First-principles data

Si₃N₄(0001) (β phase, OH: 6.0 nm⁻², NH: 6.0 nm⁻²), Zr atom (in C12H33N4Zr; bonded to 4 N, and to O of the surface) of reacted Zr(NEtMe)4 (turned into C12H33N4Zr (with H from the slab, on O)), 0.67 nm⁻² coverage by r²SCAN+rVV10 (remark: the surface is metastable, as it has a lower form; other products may be lower) => shortest bond length Zr-N 2.04 Å, longest bond length Zr-N 2.40 Å, bond length Zr-O (to the surface) 2.23 Å, height above the adsorbate-free surface's top heavy atom 2.3 Å